Computed values

[PBEsol on r2SCAN geometries] ZrC (Fm-3m, No. 225), vacancy-assisted Ag migration, substituting for Zr, as a complex with a vacant Zr site (remark: the same calculation in r2SCAN missed its lab check; a lower resting form isn't counted; an upper bound; a lower path may be missing): activation energy for diffusion with a frozen-in vacancy concentration = 1.14 eV
[r2SCAN meta-GGA] TaN (P-6m2, No. 187), vacancy-assisted Au migration, substituting for N, as a complex with a vacant N site (remark: this method missed its lab check; may not be converged with the cell's size): activation energy for diffusion with a frozen-in vacancy concentration = 3.23 eV
[PBEsol on r2SCAN geometries] NbC (Fm-3m, No. 225), vacancy-assisted Li migration, substituting for Nb, as a complex with a vacant Nb site (remark: the same calculation in r2SCAN missed its lab check; the ideal crystal is unstable in this method; may not be converged with the cell's size): activation energy for diffusion with a frozen-in vacancy concentration = 4.84 eV
[r2SCAN meta-GGA] MoC (P-6m2, No. 187), vacancy-assisted W migration, substituting for Mo, as a complex with a vacant Mo site (remark: this method missed its lab check): activation energy for diffusion with a frozen-in vacancy concentration = 3.40 eV